crystal; space group; system; theory; remark; result; lab value
HfCd2; Fd-3m; -; CHGNet 0.3.0 (machine-learned potential); -; volume per atom 21.1 Å^3/atom; -
trigonal WMoS₃Se; No. 156; +3% biaxial strain parallel to (0001), zero out-of-plane strain; PBE+D3(BJ); doubtful; "one-third of the trace of the high-frequency dielectric tensor 12.84; direction-averaged n(0) 3.584"; -
tetragonal HfSnO₄; No. 109; external pressure of 15 GPa; DFT (PBE); -; volume per atom 12.1 Å^3/atom; -
monoclinic Sc₂AlGaO₆; No. 8; -; DFT (PBEsol); -; volume per atom 10.9 Å^3/atom; -
InSn; P63/mmc; -1% biaxial strain in the (11-20) plane; DFT-LDA; doubtful; "mean density of states in a window of roughly ±0.2 eV centred on E_F 0.559 states/eV per atom; mean Fermi speed 10.51 10⁵ m/s"; -
Fe3RuPtNi; P3m1; -; MACE-MPA-0 (machine-learned potential); "not the ground state; without LO-TO splitting"; top zone-centre optical mode 224 cm⁻¹; -
tetragonal Rb₂MgZnF₆; No. 123; under biaxial strain of -0.75% in the (001) plane; DFT (PBEsol); -; "unit cell dimension a 4.051 Å; c-axis length 8.213 Å; density ρ 4.614 g/cc; ⟨d_NN⟩ 2.194 Å; smallest first-neighbour distance of rubidium 2.865 Å; longest center-to-vertex distance in the Rb coordination polyhedron 2.886 Å"; -
InGa2B2P5; I-4m2; +1% biaxial strain in the (001) plane; DFT (PBEsol); -; strain along the (001) plane normal -0.749 %; -
PdAg3Au2Sn2; Pm; +1% biaxial strain in the (010) plane, other dimensions held; PET-OMat-S (machine-learned potential); -; "strain energy per atom 2.154 meV per atom; average in-plane stress (σ_xx + σ_yy)/2 (tensile > 0) 1.784 GPa"; -
trigonal Zn₆SeTe₅; No. 156; ε_[11̄00] = -1%, uniaxial; DFT (PBEsol); -; volume per atom 26.9 Å^3/atom; -
cubic perovskite KNbO₃; -; +3% biaxial strain parallel to (001), zero out-of-plane strain; DFT (PBE); -; "strain energy per atom 28.96 meV per atom; average in-plane stress (σ_xx + σ_yy)/2 (tensile > 0) 11.30 GPa"; -
Pt2PdNiGe4; Pm; at 6 GPa; DFT (PBE); -; "unit cell dimension a 5.625 Å; length of lattice vector b 3.609 Å; c-axis length 6.068 Å; density ρ 11.40 g/cc; ⟨d_NN⟩ 2.445 Å; smallest first-neighbour distance of germanium 2.416 Å"; -
MgCu2Se2; P-4m2; +0.5% uniaxial strain along [100]; DFT (PBEsol); -; "strain energy per atom 0.098 meV per atom; longitudinal stress in uniaxial tension (+) or compression (−) 0.335 GPa"; -
rhombohedral TaSiC₂; No. 160; -; r2SCAN meta-GGA; -; "single-crystal elastic constant C13 105.9 GPa; single-crystal elastic constant C33 403.4 GPa; single-crystal elastic constant C44 62.43 GPa; polycrystalline Poisson's ratio ν (Hill average) 0.286; longitudinal acoustic velocity (polycrystalline average) 6.669 km s⁻¹; S-wave velocity of the polycrystalline material 3.652 km s⁻¹"; -
rhombohedral La₂ScAlO₆; No. 148; under biaxial strain of -2% in the (0001) plane; DFT (PBEsol); -; calculated minimum direct energy gap 4.413 eV; -
spinel Hf₃N₄; -; -; PBE0@PBE; -; calculated minimum direct energy gap 2.804 eV; "Hf3N4 (cubic Th3P4 type, I-43d): band gap = 1.8 eV (nearly direct; spectroscopy combined with theory, soft X-ray spectroscopy)"
trigonal In₂SbAlAs₄; No. 156; -; PET-OMat-S (machine-learned potential); -; softest optical mode frequency at q = 0 (negative if unstable) 31.59 cm⁻¹; -
cubic LiAg₇; No. 225; shear strain of +4.5% between the [001] and [110] directions; GFN1-xTB (tight binding); -; "strain energy per atom 2.835 meV per atom; shear stress 1.228 GPa"; -
ZrO2; P42/nmc; +1.2% uniaxial strain along [001]; rigid-ion Morse (force field); doubtful: this method may have relaxed the cell to another structure than the given one; softest optical mode frequency at q = 0 (negative if unstable) 423.7 cm⁻¹; -
rhombohedral MnFe₂Ge; No. 166; under biaxial strain of +1.5% in the (0001) plane; DFT (PBE); doubtful; volume per atom 11.8 Å^3/atom; -
tetragonal TeMoO₆; No. 127; -; DFT (PBEsol); -; volume per atom 13.7 Å^3/atom; -
hexagonal TiAl; No. 187; external pressure of 4 GPa; DFT (PBEsol); -; volume per atom 15.6 Å^3/atom; -
rock-salt CdTe; Fm-3m; -; DFT (PBEsol); -; "mean density of states in a window of roughly ±0.2 eV centred on E_F 0.452 states/eV per atom; mean Fermi speed 5.504 10⁵ m/s"; -
monoclinic SnSi₅C₂Ge₄; No. 6; -; PW91; doubtful; mean density of states in a window of roughly ±0.4 eV centred on E_F 0.208 states/eV per atom; -